formula, space group, case, theory, volume [Å³/atom]
Ba2WO5, Pnma, +1% biaxial strain in the (001) plane, PET-OMAD-S (machine-learned potential), 15.3